Simulation summary

GGA-PBEsol gives neutral V(La) in Zn₅Co₂La (Immm, orthorhombic) (32-atom host supercell, chemical potentials taken from the elemental phases) an energy of formation of 4.45 eV. MACE-MPA-0+D3(BJ) (machine-learned potential) predicts that neutral V(I) in CdCa₂I₆ (P3̄1m, trigonal) (27-atom host supercell, chemical potentials taken from the elemental phases) has an energy of formation of 2.50 eV. r²SCAN gives neutral Cd(Hg) (site 4 of 6) in Hg₆CdTe₇ (P1, triclinic) (28-atom host supercell, chemical potentials taken from the elemental phases) (remark: doubtful: it includes the strain energy of another functional's geometry) an energy of formation of -0.72 eV. r²SCAN predicts that neutral V(Sc) (site 3 of 3) in ordered Sc₀.₅Al₀.₅N (Cm, monoclinic) (36-atom host supercell, chemical potentials taken from the elemental phases) has an energy of formation of 9.09 eV. SCAN+rVV10 gives neutral V(Zr) in MoZr₂B₆ (P6/mmm, hexagonal) (27-atom host supercell, chemical potentials taken from the elemental phases) (remark: doubtful: it includes the strain energy of another functional's geometry) an energy of formation of 3.74 eV. rev-vdW-DF2 gives a neutral Se-on-S antisite (site 1 of 5) in Mo4S5Se3 (P3m1) (36-atom cell, from the pure elements) an energy of formation of 0.51 eV. r2SCAN+SOC predicts that neutral V(Sc) (13-fold site) in AuRu₂Sc₃ (P4/mmm, tetragonal) (24-atom host supercell, chemical potentials taken from the elemental phases) (remark: doubtful) has an energy of formation of 3.85 eV. HSE gives a neutral Li interstitial in K5AuI4 (I4/mmm) (30-atom cell, from the pure elements) (remark: doubtful: it includes the strain energy of another functional's geometry) an energy of formation of 1.15 eV. DFT-LDA gives neutral Vac(V) (site 2 of 7) in CoV₁₅ (Cmmm, orthorhombic) (Co-rich limit, 32-atom supercell) (remark: doubtful: it includes the strain energy of another functional's geometry) an energy of formation of 3.24 eV. HSE gives neutral V(Ge) (site 3 of 3) in SrGe₂O₅ (P1̄, triclinic) (48-atom host supercell, chemical potentials taken from the elemental phases) (remark: doubtful: it includes the strain energy of another functional's geometry) an energy of formation of 9.17 eV. GGA-PBEsol gives a neutral S interstitial in LaScNiS3 (P21/m) (24-atom cell, from the pure elements) an energy of formation of 0.36 eV. HSE gives a neutral O vacancy in SrSbAsO6 (P312) (27-atom cell, from the pure elements) an energy of formation of 3.46 eV. r²SCAN gives neutral V(Pd) in Au₇Pd (Fm3̄m, cubic) (Pd-rich limit, 32-atom supercell) an energy of formation of 0.98 eV. r2SCAN+SOC gives neutral Bᵢ in TiHf₅C₆ (P3̄m1, trigonal) (36-atom host supercell, chemical potentials taken from the elemental phases) (remark: doubtful: it includes the strain energy of another functional's geometry) an energy of formation of 1.45 eV. HSE predicts that a neutral Sb-on-Bi antisite in Cs4Cu2SbBi (Amm2) (32-atom cell, from the pure elements) (remark: doubtful: it includes the strain energy of another functional's geometry) has an energy of formation of -0.32 eV. r²SCAN gives a neutral Ta vacancy (site 2 of 2) in YScTa2O8 (P2) (24-atom cell, from the pure elements) an energy of formation of 18.00 eV. HSE gives a neutral Cd interstitial in Cs2KCdF6 (C2/m) (30-atom cell, from the pure elements) (remark: doubtful: it includes the strain energy of another functional's geometry) an energy of formation of -5.81 eV. HSE predicts that neutral V(Ti) (14-fold site) in Ti₃GeN (Cmcm, orthorhombic) (30-atom host supercell, chemical potentials taken from the elemental phases) (remark: doubtful: it includes the strain energy of another functional's geometry) has an energy of formation of 3.32 eV. MACE-MPA-0 (machine-learned potential) predicts that neutral V(Pt) in NiPtCoSi₆ (P3m1, trigonal) (36-atom host supercell, chemical potentials taken from the elemental phases) has an energy of formation of 2.61 eV. r²SCAN gives neutral V(Ge) (site 2 of 6) in Ge₅Si (C2, monoclinic) (Si-rich limit, 48-atom supercell) an energy of formation of 3.13 eV. DFT-LDA predicts that a neutral Se vacancy (site 3 of 3) in HfZrSSe3 (P2/m) (24-atom cell, from the pure elements) (remark: doubtful: it includes the strain energy of another functional's geometry) has an energy of formation of 3.82 eV. GGA-PBEsol predicts that neutral Hᵢ in Bi₃Ca₄Ba₂F₂ (I4/mmm, tetragonal) (33-atom host supercell, chemical potentials taken from the elemental phases) has an energy of formation of -0.96 eV. HSE predicts that neutral V(K) in CuKS (P6₃/mmc, hexagonal) (24-atom host supercell, chemical potentials taken from the elemental phases) (remark: doubtful: it includes the strain energy of another functional's geometry) has an energy of formation of 1.97 eV. r2SCAN+D3(BJ)-ATM predicts that neutral Pᵢ in AlGa₅P₂As₄ (P3m1, trigonal) (36-atom host supercell, chemical potentials taken from the elemental phases) has an energy of formation of 3.02 eV.